DFT results

CaPb2TeO6 (R-3) was studied in r2SCAN, of the electrons alone, at long wavelengths, where its refractive index (RI) equals 2.200 and its birefringence Δn equals 0.056. Within r2SCAN, of the electrons alone, at long wavelengths, TiGeO4 (Cmmm) is found to have a refractive index (RI) of 2.319 and a birefringence Δn of 0.268. cubic Li$_3$Al$_3$SiCl$_{16}$ (P$\bar{4}$3n) was studied in r2SCAN, of the electrons alone, at long wavelengths, where its refractive index (RI) equals 1.535 and its birefringence Δn equals 0.000. tetragonal Na$_2$CdF$_4$ (I$\bar{4}$2d) was studied in r2SCAN, of the electrons alone, at long wavelengths, where its refractive index (RI) equals 1.498 and its birefringence Δn equals 0.024. Within r2SCAN, of the electrons alone, at long wavelengths, rhombohedral Zn$_2$ScSbO$_6$ (R3) is found to have a refractive index (RI) of 2.056 and a birefringence Δn of 0.033. monoclinic PbLaO$_2$Cl (P2$_1$/m) was studied in r2SCAN, of the electrons alone, at long wavelengths, where its refractive index (RI) equals 1.978 and its birefringence Δn equals 0.114. tetragonal ThSe$_2$ (P4/n) was studied in r2SCAN, of the electrons alone, at long wavelengths, where its refractive index (RI) equals 2.999 and its birefringence Δn equals 0.130. Within r2SCAN, of the electrons alone, at long wavelengths, orthorhombic Th$_2$(CN$_2$)N$_2$ (Immm) is found to have a refractive index (RI) of 2.173 and a birefringence Δn of 0.148. Within r2SCAN, of the electrons alone, at long wavelengths, elpasolite K$_2$LiScF$_6$ (Fm$\bar{3}$m) is found to have a refractive index (RI) of 1.465 and a birefringence Δn of 0.000. orthorhombic SrUON$_2$ (Imma) was studied in r2SCAN, of the electrons alone, at long wavelengths, where its refractive index (RI) equals 2.925 and its birefringence Δn equals 0.727. Within r2SCAN, of the electrons alone, at long wavelengths, cubic Na$_3$BiS$_4$ (I$\bar{4}$3m) is found to have a refractive index (RI) of 2.340 and a birefringence Δn of 0.000. Within r2SCAN, of the electrons alone, at long wavelengths, monoclinic Li$_2$Si$_6$O$_{13}$ (Cc) is found to have a refractive index (RI) of 1.489.